Calculated properties

With DFT-HSE06, we obtain for Ni substituting for Ga (site 2 of 2) in β-Ga2Se3 (Cc) (1 in 12) a theoretical gap between the highest occupied and lowest unoccupied levels of 0.556 eV, a total magnetization of the cell of 3 Bohr magnetons and a maximum atom-resolved spin moment of 1.585 Bohr magnetons.
With SCAN+rVV10, we obtain for neutral N on the P site (site 2 of 4) in AlGa₆N₃P₄ (R3m) (56-atom cell) a theoretical gap between the highest occupied and lowest unoccupied levels of 0.000 eV.
With DFT-PBEsol, we obtain for Ni substituting for Al (4-fold site) in theta-Al2O3 (C2/m) (1 in 16) a theoretical gap between the highest occupied and lowest unoccupied levels of 0.718 eV.
Calculations on Hg4ZnSe2Te3 (Imm2) with DFT-HSE06 (remark: doubtful: the k-points may have missed a band edge, or a crossing of bands) yield a theoretical gap between the highest occupied and lowest unoccupied levels of 0.117 eV.
With DFT-PBEsol, we obtain for the neutral Al self-interstitial in Al₅InSb₆ (Pm) (24-atom cell) a theoretical gap between the highest occupied and lowest unoccupied levels of 0.000 eV.
With DFT-HSE06, we obtain for a substitutional P impurity at the S site (site 4 of 8) in ordered W₀.₂Mo₀.₈S₁.₆Se₀.₄ (Cm) (1 in 24) a theoretical gap between the highest occupied and lowest unoccupied levels of 0.000 eV.
Calculations on Br substituting for O (4-fold site) in YVO3 (Pnma) (1 in 24) with r2SCANh yield a theoretical gap between the highest occupied and lowest unoccupied levels of 0.518 eV, a total magnetization of the cell of 17 Bohr magnetons and a maximum atom-resolved spin moment of 1.847 Bohr magnetons.
With DFT-PBEsol, we obtain for a neutral vacant P site (site 3 of 3) in In₆P₅As (Pmm2) (24-atom cell) a theoretical gap between the highest occupied and lowest unoccupied levels of 0.000 eV.
Calculations on a neutral vacant Ga site (site 2 of 2) in ordered In₀.₁₂₅Ga₀.₇₅Al₀.₁₂₅N (P4̄m2) (32-atom cell) with DD-RSH-CAM yield a theoretical gap between the highest occupied and lowest unoccupied levels of 1.413 eV, a total magnetization of the cell of 3 Bohr magnetons and a maximum atom-resolved spin moment of 0.565 Bohr magnetons.
Calculations on neutral P on the N site (site 2 of 2) in In₆N₂PAs₃ (P1) (24-atom cell) with DFT-HSE06 yield a theoretical gap between the highest occupied and lowest unoccupied levels of 0.110 eV.
With DFT-HSE06, we obtain for a substitutional Ge impurity at the As site in ordered InP₀.₇₅As₀.₂₅ (I2₁2₁2₁) (1 in 4) a theoretical gap between the highest occupied and lowest unoccupied levels of 0.000 eV and a maximum atom-resolved spin moment of 0.240 Bohr magnetons.
With DFT-HSE06, we obtain for a neutral vacant Ge site (site 4 of 5) in SnGe₅ (P2₁) (24-atom cell) a theoretical gap between the highest occupied and lowest unoccupied levels of 0.120 eV.
Calculations on Ga₇N₃P₄ (Cm) with DFT-HSE06 yield a theoretical gap between the highest occupied and lowest unoccupied levels of 0.000 eV.
With CAM-B3LYP, we obtain for VMnMgP₂O₈F₂ (P1̄) a theoretical gap between the highest occupied and lowest unoccupied levels of 3.949 eV and a maximum atom-resolved spin moment of 3.588 Bohr magnetons.
With DFT (LDA), we obtain for a substitutional Sc impurity at the Mg site in ordered Cs₀.₅K₁.₅MgPb (Pm) (1 in 8) a theoretical gap between the highest occupied and lowest unoccupied levels of 0.000 eV.
With TM, we obtain for a substitutional Y impurity at the Pt site in half-Heusler PtTiGe (F4̄3m) (1 in 8) a theoretical gap between the highest occupied and lowest unoccupied levels of 0.000 eV.
With DFT-HSE06, we obtain for a substitutional Cs impurity at the K site in MnAuK₂Br₆ (P1̄) (1 in 6) a theoretical gap between the highest occupied and lowest unoccupied levels of 1.422 eV, a total magnetization of the cell of 12 Bohr magnetons and a maximum atom-resolved spin moment of 4.066 Bohr magnetons.
With DFT-HSE06, we obtain for Ag substituting for Cu in Mg5CuO6 (C2/m) (1 in 4) a theoretical gap between the highest occupied and lowest unoccupied levels of 2.156 eV and a maximum atom-resolved spin moment of 0.756 Bohr magnetons.
With DFT (LDA), we obtain for a neutral vacant B site in AlGa₂BAs₄ (R3m) (72-atom cell) a theoretical gap between the highest occupied and lowest unoccupied levels of 0.000 eV.
With SCAN, we obtain for a neutral Cu interstitial in PtNiF₆ (R3̄) (32-atom cell) a theoretical gap between the highest occupied and lowest unoccupied levels of 0.000 eV.
Calculations on ordered Si₀.₅Ge₀.₃₇₅Sn₀.₁₂₅ (Amm2) with optB86b-vdW yield a theoretical gap between the highest occupied and lowest unoccupied levels of 0.000 eV.
Calculations on a neutral vacant S site (site 6 of 7) in ordered MoS₁.₇₅Te₀.₂₅ (P3m1) (36-atom cell) with r2SCAN+rVV10 yield a theoretical gap between the highest occupied and lowest unoccupied levels of 0.069 eV.
With r2SCAN+rVV10, we obtain for a substitutional S impurity at the Se site (site 2 of 4) in Mo₃TiSe₄Te₄ (P3m1) (1 in 12) a theoretical gap between the highest occupied and lowest unoccupied levels of 0.000 eV.
Calculations on Mo substituting for Si in FeSi-type RuSi (P213) (1 in 16) with TASK yield a theoretical gap between the highest occupied and lowest unoccupied levels of 0.000 eV.
Calculations on a substitutional Hg impurity at the In site (site 2 of 3) in In₇As₄Sb₃ (R3) (7.14% Hg) with DFT-HSE06 yield a theoretical gap between the highest occupied and lowest unoccupied levels of 0.000 eV.
Calculations on a substitutional O impurity at the F site (site 1 of 3) in ZnCuF₅ (C2/c) (1 in 20) with DFT-HSE06 (remark: not the ground state) yield a theoretical gap between the highest occupied and lowest unoccupied levels of 2.257 eV, a total magnetization of the cell of 9 Bohr magnetons and a maximum atom-resolved spin moment of 1.328 Bohr magnetons.
Calculations on a Li substitutional (site 2 of 2) in 4H-Ge (1.39% Li) with DFT-PBEsol yield a theoretical gap between the highest occupied and lowest unoccupied levels of 0.000 eV.
Calculations on AlGa₅PSb₅ (P1) with DFT-r2SCAN yield a theoretical gap between the highest occupied and lowest unoccupied levels of 0.000 eV.
Calculations on I substituting for Cl (site 2 of 2) in Cu2SnCl6 (R3) (1 in 24) with HSE06+D3(BJ) yield a theoretical gap between the highest occupied and lowest unoccupied levels of 2.275 eV.
With DFT (LDA), we obtain for a substitutional In impurity at the Hg site in SnHgAg₂Te₄ (I4̄2m) (1 in 4) a theoretical gap between the highest occupied and lowest unoccupied levels of 0.000 eV.
With GFN1-xTB (tight binding), we obtain for the neutral Si self-interstitial in GeSi₁₃ (R3) (28-atom cell) a theoretical gap between the highest occupied and lowest unoccupied levels of 0.000 eV.
With r2SCAN+D3(BJ), we obtain for a substitutional Sb impurity at the Se site (site 2 of 2) in ordered HgS₀.₇₅Se₀.₂₅ (P3m1) (1 in 6) (remark: doubtful: the moment doesn't fit the electron count, so bands are partly filled on this k-mesh) a theoretical gap between the highest occupied and lowest unoccupied levels of 0.000 eV.